Compound, Case, Functional, Remark, "Energy to press the molecule through the layer, relative to the gas [eV]"
MoCl5 adsorbed on Si-terminated Mo3Si(110) precovered with 7.4 Cl per nm², 1.35 nm² cell, RPBE//rev-vdW-DF2, "a rough estimate, and no saddle; the path's top lies elsewhere", 4.18
Ti(CH3)Cl3 adsorbed on the I-precovered Si-terminated C54-TiSi2(111) surface (5.9 I/nm²), in-plane cell area 1.36 nm², r2SCAN+rVV10//rev-vdW-DF2, "the layer has a lower arrangement that the search missed; a rough estimate, and no saddle; the path's top lies elsewhere", 0.67
Al(C2H5)3* on Al/Sc-terminated Al3Sc(111) precovered with 3.4 N(CH3)2/nm², in-plane cell area 1.16 nm², rev-vdW-DF2, "a rough estimate, and no saddle", 0.37